Simulation summary

- LaSeCl (Pnma), neutral V_La, 24-atom supercell, elemental reference states: HSE06 hybrid DFT (remark: doubtful: it includes the strain energy of another functional's geometry) defect formation energy 8.82 eV
- Fe₆BSi₂ (P6̄2m): MGGAC magnetic moment 1.50 μB/atom
- PbB₂O₃F₂ (P31m): TPSS (remark: doubtful: it includes the strain energy of another functional's geometry) formation energy -2.41 eV/atom
- Zr₂Pt₉Sn (P4/mmm), neutral Sn_Pt (site 2 of 4), 24-atom supercell, elemental reference states: r2SCAN meta-GGA defect formation energy 2.64 eV
- Ga2GeSe (I-42d), (110) surface, 10.1 Å film: DFT (PBEsol) electron affinity 4.18 eV
- CaCrNiP₂ (F222): MACE-MPA-0 (machine-learned potential) atomic volume 15.6 A^3/atom
- ZnAl2O4 spinel (Fd-3m), Cr substituting for Al, 1 in 8: HSE06 hybrid DFT a 8.112 Å, doped-site bond distance d_avg, averaged over the 6 nearest neighbours 1.978 Å, ΔV/V (per-atom volumes) 1.156 %
- HfZrGa₂(110) (I4₁md), 4.1 Å thick: DFT (PBEsol) calculated band-gap energy 0.00 eV
- Ga₆As₃P₂Sb (Cm): MACE-MPA-0 (machine-learned potential) atomic volume 23.6 A^3/atom
- KFeCr₂O₈ (C2/m), neutral Fe_Cr, 36 atoms per supercell: r2SCAN+rVV10 (remark: not the ground state) net spin magnetisation per cell 17 μ_B, maximum site-projected spin moment 3.953 μ_B
- LiLuPdGe (F4̄3m): HSE06 hybrid DFT calculated width of the largest electronic gap close to EF 0.558 eV, calculated HOMO-LUMO gap 0.558 eV
- Ta₃Ag₂(110) (I4/mmm), 7.1 Å thick: HISS work function φ 4.62 eV
- InGa₃Te₄ (P6₃mc), Hg_Ga (site 3 of 3), 1 in every 18 substituted: rVV10 DOS near EF (about ±0.4 eV) 0.096 states/eV per atom
- MgTi₄N₅ (Immm), neutral Nᵢ, 50 atoms per supercell: r2SCAN meta-GGA largest host-atom relaxation distance 0.644 Å
- Cr5Rh (P4/mmm): r2SCAN meta-GGA (remark: doubtful) DOS near EF (about ±0.4 eV) 0.641 states/eV per atom, spin polarisation in the vicinity of the Fermi level 73.55 %, maximum site-projected spin moment 2.723 μ_B
- ScTi3In3 (P63/m), (0001) surface, 7.0 Å film: r2SCAN meta-GGA calculated band-gap energy 0.00 eV
- orthorhombic WP(110), 7.0 Å thick: DFT (PBEsol) surface energy γ 2.56 J/m2
- GeS (Amm2), Ga_Ge (4-fold site), 1 in every 12 substituted: r2SCAN+rVV10 a 3.550 Å, b-axis length 8.873 Å, c-axis lattice parameter 8.063 Å, doped-site bond distance d_avg, averaged over the 4 nearest neighbours 2.600 Å, ΔV/V (per-atom volumes) -0.871 %
- Cu₂MnGaSe₄ (I4̄2m), neutral Cu_Mn, 32 atoms per supercell: PBEsol+DMFT largest screened d-shell local moment in the paramagnetic phase 4.309 μ_B, max. instantaneous d moment 4.373 μ_B
- WSi₂O₆(001) (C2/c), 4.8 Å thick: HSE06 hybrid DFT ionization potential (IP) 5.87 eV
- Sr₂PbC₃O₉ (C2): DFT (PBEsol) formation energy -2.03 eV/atom
- YAuIn(101̄0) (P6̄2m), 13.2 Å thick: HSE06 hybrid DFT work function φ 3.51 eV
- Y6CoBr10 (P-1), (001) surface, 8.4 Å film: DFT (PBEsol) magnetic moment 0.05 μB/atom
- Ti₂Pt₃Se₁₀ (C2/m): r2SCAN+D3(BJ) atomic volume 21.8 A^3/atom